First-principles data

r2SCAN+rVV10 with HSE06 band edges predicts that an Al(111) contact on ZnF₂(101) (remark: this method failed a lab check: a barrier's change between two metals on one substrate) has an n-type SBH of 1.32 eV and a p-type SBH of 4.83 eV. r2SCAN predicts that a Mg₃Ga₂Se₆(10-2) slab (space group C2, monoclinic) has an E_surf of 0.5 J/m2. r2SCAN+rVV10 gives Cu₂ZnSnS₄(001) with a SrBi₂Ta₂O₉(100) overlayer, lattice match 3 an ideal work of separation (W_sep) of 0.825 J/m2, a shortest interatomic distance across the interface of 1.99 Å and an interface dipole (ID) of -1.41 eV. r2SCAN+rVV10 gives Ca₂Ga₂O₅(010) with a Pd(111) overlayer a shortest interatomic distance across the interface of 1.96 Å and an interface dipole (ID) of 0.462 eV.